Computed values

Formula & Space group & Case & Method & Remark & Result \\
\hline
Ti3Si4C7 & R3m & - & BEEF-vdW & - & lowest optical phonon at the zone centre (negative if imaginary) 47.30 cm⁻¹ \\
ordered KAl0.5Ga0.5Te2 & I-42m & - & r2SCAN meta-GGA & - & lowest optical phonon at the zone centre (negative if imaginary) 60.10 cm⁻¹; mean electronic relative permittivity 6.031; long-wavelength refractive index (mean over directions) 2.456 \\
ordered Cd0.75Hg0.25S0.5Te0.5 & P3m1 & - & DFT (PBEsol) & - & lowest optical phonon at the zone centre (negative if imaginary) 18.95 cm⁻¹ \\
AsPO4 & Cmcm & - & MACE-MPA-0 (machine-learned potential) & doubtful: it relaxed to a cell whose proportions differ from the given one's by over 8% & lowest optical phonon at the zone centre (negative if imaginary) -39.40 cm⁻¹ \\
Ag2TlGaO4 & P-3m1 & - & r2SCAN meta-GGA & - & lowest optical phonon at the zone centre (negative if imaginary) 19.70 cm⁻¹ \\
Pb2MgSSe2 & Imm2 & -0.75% uniaxial strain along [100] & r2SCAN meta-GGA & - & lowest optical phonon at the zone centre (negative if imaginary) -36.19 cm⁻¹; mean electronic relative permittivity 11.18; long-wavelength refractive index (mean over directions) 3.344 \\
SrAgSCl & P4/nmm & -1.2% [001] uniaxial strain & r2SCAN meta-GGA & - & lowest optical phonon at the zone centre (negative if imaginary) 38.39 cm⁻¹; mean electronic relative permittivity 5.097; long-wavelength refractive index (mean over directions) 2.258 \\
Ba6S5 & C2/m & - & r2SCAN meta-GGA & - & lowest optical phonon at the zone centre (negative if imaginary) 64.35 cm⁻¹ \\
BaHOBr & P63mc & - & SG4 & - & lowest optical phonon at the zone centre (negative if imaginary) 18.83 cm⁻¹; mean electronic relative permittivity 3.077; long-wavelength refractive index (mean over directions) 1.754; birefringence (extraordinary less ordinary index) 0.003 \\
WAlO4 & C2/m & -2% (001) biaxial strain & r2SCAN meta-GGA & - & lowest optical phonon at the zone centre (negative if imaginary) 159.6 cm⁻¹ \\
SnGe & P63mc & - & r2SCAN meta-GGA & metallic, and in good metals electrons carry most of the heat; the lattice part leaves out scattering by electrons, so may be too high & lowest optical phonon at the zone centre (negative if imaginary) 37.84 cm⁻¹; mean lattice thermal conductivity at 300 K 30.40 W/(m K); lattice thermal conductivity across the c axis at 300 K 31.43 W/(m K); lattice thermal conductivity along the c axis at 300 K 28.34 W/(m K); mean lattice thermal conductivity at 300 K with a single isotope of each element 32.98 W/(m K) \\
PtGeS & Pca21 & - & DFT (PBEsol) & - & lowest optical phonon at the zone centre (negative if imaginary) 107.9 cm⁻¹; mean lattice thermal conductivity at 300 K 26.00 W/(m K); mean lattice thermal conductivity at 300 K with a single isotope of each element 27.03 W/(m K) \\